First-principles data

Within r²SCAN+SOC, C15 NbCr2 (Fd-3m, No. 227) is found to have a density of states within about 0.4 eV of the Fermi energy of 1.020 states/eV per atom. hexagonal Ca5Ir3O12 (P-62m, No. 189) was studied in TM, where its density of states within about 0.4 eV of the Fermi energy equals 0.532 states/eV per atom. The point defect V_La^{×} in tetragonal La2Pd2In (P4/mbm, No. 127) (30 atoms per supercell) was studied in LAK, where its density of states within about 0.4 eV of the Fermi energy equals 0.606 states/eV per atom. The point defect Fe_Mn (site 2 of 4) in cubic Mn13Si3 (Pm-3m, No. 221) (1 out of 26) was studied in r²SCAN+rVV10 (remark: doubtful: the run may have ended in a false, metastable or unconverged electronic or spin state), where its density of states within about 0.4 eV of the Fermi energy equals 0.556 states/eV per atom, its spin polarisation of the electronic states near the Fermi level equals -18.69 %, its net μ_spin per cell equals 75.3 μ_B and its largest atomic spin magnetic moment equals 3.552 μ_B.